Computed values

BiInZr$_4$ (space group Cmmm), +1% biaxial strain in the (100) plane
functional: MACE-MPA-0 (machine-learned potential)
energy relative to the unstrained cell: 2.592 meV/atom
mean in-plane stress, positive in tension: 1.765 GPa

Kr (krypton) (space group Fm$\bar{3}$m), +3% biaxial strain in the (111) plane
functional: MACE-MPA-0+D3(BJ) (machine-learned potential)
energy relative to the unstrained cell: 0.369 meV/atom
mean in-plane stress, positive in tension: -0.096 GPa

Cs$_2$MnF$_6$ (cesium hexafluoromanganate(IV)) (space group P$\bar{3}$m1), -1% biaxial strain in the (0001) plane
functional: PET-OMat-S (machine-learned potential)
energy relative to the unstrained cell: 0.587 meV/atom
mean in-plane stress, positive in tension: -0.486 GPa

AlWO$_4$ (space group C2/m), +2.4% biaxial strain in the (001) plane, other dimensions held
functional: MACE-MPA-0+D3(BJ) (machine-learned potential)
remark: doubtful
energy relative to the unstrained cell: 15.42 meV/atom
mean in-plane stress, positive in tension: 9.526 GPa

MoPb$_3$O$_6$ (space group C2/m), -3% biaxial strain in the (001) plane
functional: PET-MAD-S 1.6 (machine-learned potential)
energy relative to the unstrained cell: 11.97 meV/atom
mean in-plane stress, positive in tension: -4.317 GPa

CaSb$_2$RuO$_6$ (space group R3), -4.5% uniaxial strain along [0001], other dimensions held
functional: SevenNet-0 (machine-learned potential)
energy relative to the unstrained cell: 3.709 meV/atom
uniaxial stress, positive in tension: -1.826 GPa

stannite CZGS (space group I$\bar{4}$2m), +4.5% shear strain between [001] and [100]
functional: LAK
energy relative to the unstrained cell: 6.313 meV/atom
shear stress: 2.284 GPa

Sc$_4$YN$_5$ (space group R$\bar{3}$m), +1% uniaxial strain along [1-100]
functional: MACE-MPA-0 (machine-learned potential)
energy relative to the unstrained cell: 1.316 meV/atom
uniaxial stress, positive in tension: 3.462 GPa

HgZn4S2Te3 (space group R3m), +0.5% biaxial strain in the (0001) plane
functional: DFT (PBEsol)
energy relative to the unstrained cell: 0.298 meV/atom
mean in-plane stress, positive in tension: 0.474 GPa

La2CoNiCu2Si4 (space group P4mm), -1.5% biaxial strain in the (110) plane
functional: PET-OMat-S (machine-learned potential)
energy relative to the unstrained cell: 3.870 meV/atom
mean in-plane stress, positive in tension: -2.495 GPa

LiH$_2$I (space group P2$_1$/m), +0.75% biaxial strain in the (001) plane
functional: PET-MAD-S 1.6+D3(BJ) (machine-learned potential)
energy relative to the unstrained cell: 0.264 meV/atom
mean in-plane stress, positive in tension: 0.289 GPa

W (space group Fd-3m), +2.25% biaxial strain in the (001) plane
functional: EAM (force field)
energy relative to the unstrained cell: 39.27 meV/atom
mean in-plane stress, positive in tension: 14.23 GPa

Bi2O2Se (space group I4/mmm), +1.5% shear strain between [001] and [100]
functional: vdW-DF2
energy relative to the unstrained cell: 0.038 meV/atom
shear stress: 0.033 GPa

chalcopyrite AGS (space group I$\bar{4}$2d), +0.8% biaxial strain in the (110) plane
functional: PET-OMat-S (machine-learned potential)
energy relative to the unstrained cell: 0.891 meV/atom
mean in-plane stress, positive in tension: 0.811 GPa

SnMgP$_2$O$_8$ (space group C2/m), -0.5% biaxial strain in the (010) plane
functional: DFT (PBEsol)
energy relative to the unstrained cell: 0.405 meV/atom
mean in-plane stress, positive in tension: -0.693 GPa

CdGa4As4Se (space group R3m), +3% uniaxial strain along [11-20]
functional: DFT (PBEsol)
energy relative to the unstrained cell: 5.692 meV/atom
uniaxial stress, positive in tension: 2.617 GPa

Cr$_3$Ti$_2$Sc (space group P4/mmm), +3.6% biaxial strain in the (001) plane, other dimensions held
functional: SevenNet-l3i5 (machine-learned potential)
energy relative to the unstrained cell: 34.86 meV/atom
mean in-plane stress, positive in tension: 9.314 GPa

graphite (carbon) (space group P6$_3$/mmc), +4.5% shear strain between [11-20] and [0001]
functional: r²SCAN+rVV10
energy relative to the unstrained cell: 0.283 meV/atom
shear stress: 0.233 GPa

Al$_3$Pu (space group R$\bar{3}$m), +1.2% uniaxial strain along [11-20]
functional: MACE-MPA-0 (machine-learned potential)
remark: not the ground state
energy relative to the unstrained cell: 0.869 meV/atom
uniaxial stress, positive in tension: 1.173 GPa

51R-SiC (space group R3m), +3.6% uniaxial strain along [0001]
functional: MACE-MPA-0+D3(BJ) (machine-learned potential)
energy relative to the unstrained cell: 21.78 meV/atom
uniaxial stress, positive in tension: 18.26 GPa

Sb2SSeTe (space group C2/m), -3% biaxial strain in the (100) plane
functional: PBEsol+D3
energy relative to the unstrained cell: 14.20 meV/atom
mean in-plane stress, positive in tension: -2.962 GPa

Co$_3$AlRu$_3$ (space group R3m), -2.4% uniaxial strain along [0001]
functional: DFT (PBEsol)
remark: not the ground state; doubtful
energy relative to the unstrained cell: 9.919 meV/atom

MgBa$_2$S$_2$Br$_2$ (space group I4/mmm), +1.2% biaxial strain in the (001) plane
functional: MS-PBEl
energy relative to the unstrained cell: 1.951 meV/atom
mean in-plane stress, positive in tension: 0.904 GPa

Al$_4$Ni$_3$Ru$_2$W (space group P4mm), +1% uniaxial strain along [110]
functional: PET-OMat-S (machine-learned potential)
energy relative to the unstrained cell: 0.827 meV/atom
uniaxial stress, positive in tension: 2.152 GPa

WHg$_3$N$_4$ (space group I$\bar{4}$2m), -1% uniaxial strain along [001]
functional: r2SCAN meta-GGA
energy relative to the unstrained cell: 0.321 meV/atom
uniaxial stress, positive in tension: -0.596 GPa

Ga$_3$FeSc$_3$Ge$_2$ (space group P$\bar{6}$2m), -2% biaxial strain in the (10-10) plane
functional: SevenNet-l3i5 (machine-learned potential)
energy relative to the unstrained cell: 5.889 meV/atom
mean in-plane stress, positive in tension: -2.784 GPa

fcc iron, -1.5% uniaxial strain along [110]
functional: MEAM (force field)
energy relative to the unstrained cell: -13.52 meV/atom
uniaxial stress, positive in tension: 1.984 GPa

Zn$_6$MgSe$_5$Te$_2$ (space group R3m), -1.6% biaxial strain in the (0001) plane
functional: PET-OMAD-S (machine-learned potential)
energy relative to the unstrained cell: 4.226 meV/atom
mean in-plane stress, positive in tension: -1.771 GPa

CuNCO (space group Cm), +2.4% uniaxial strain along [010]
functional: r²SCAN+rVV10
energy relative to the unstrained cell: 0.653 meV/atom
uniaxial stress, positive in tension: 0.657 GPa

MnTe (space group F-43m), +1.5% biaxial strain in the (111) plane, other dimensions held
functional: MACE-MPA-0 (machine-learned potential)
energy relative to the unstrained cell: 4.122 meV/atom
mean in-plane stress, positive in tension: 1.339 GPa

A15 Zr3Au (space group Pm-3n), -1.5% biaxial strain in the (111) plane
functional: PET-OMat-S (machine-learned potential)
energy relative to the unstrained cell: 4.930 meV/atom
mean in-plane stress, positive in tension: -2.532 GPa

SrSnO$_3$ (strontium stannate) (space group Imma), +3.6% uniaxial strain along [010], other dimensions held
functional: rigid-ion Morse (force field)
energy relative to the unstrained cell: 12.74 meV/atom
uniaxial stress, positive in tension: 8.028 GPa